DFT results

compound	symmetry	system	method	remark	A_dip(¹⁸¹Ta) (A∥ = A_iso + 2A_dip) [MHz]
o-HfO2	Pca21, #29	tantalum on the hafnium site (TaHf), charge 0, spin 1/2, about C1 symmetry, nucleus: Ta with 7 O at 2.02 to 2.25 Å, part of the defect and with the most spin	r²SCAN on HSE06 geometries	transition-metal guests' couplings missed their lab check; the electron may be partly the host's own; the orbital term is left out, and may be large; the isotropic part lacks core polarization; in a test radical the isotropic part was over 25% off the all-electron value	-65.9
monoclinic ZrO2	P21/c, #14	tantalum–nitrogen defect pair (TaZr–NO), charge +1, spin 1/2, on the O site with 3 Zr at a mean 2.09 Å, about C1 symmetry, nucleus: Ta with 6 O at 1.93 to 2.20 Å and 1 N at 2.03 Å, part of the defect, 2.03 Å from the atom with the most spin	HSE06	transition-metal guests' couplings missed their lab check; this charge is never the stable one; the isotropic part lacks core polarization; in a test radical the isotropic part was over 25% off the all-electron value	-3.38